Computed values

* LuYCd2 in Fm-3m: r²SCAN resistivity ρ at 300 K 23.0 μΩ cm
* HfTa3C4 in R-3m: GGA-PBEsol resistivity ρ at 300 K 20.6 μΩ cm
* LaSiH in Cmcm: GGA-PBEsol resistivity ρ at 300 K 22.5 μΩ cm